Calculated properties

According to r2SCAN on r2SCAN+rVV10 geometries, a surface Hf atom (bonded to 5 O and N, and to F of the adsorbate; 1.1 Å below the adsorbate-free surface's top heavy atom; Hf-O 2.02 to 2.31 Å, Hf-N 2.23 Å, Hf-adsorbate F 2.01 Å) beside reacted ClF3 (split into ClF (with no bond to the surface) and 2 × F (on Hf)) on aminated (001)-oriented monoclinic HfO₂ with surface densities of 3.8 nm⁻² for bridging NH₂ and 3.8 nm⁻² for bridging OH (coverage 0.95 per nm²) (remark: the surface is metastable, as it has a lower form; other products may be lower) has a Hf Bader charge (ground state) of 2.65 e and a Bader charge on core-ionised Hf, counting the hole's positive charge of 2.81 e.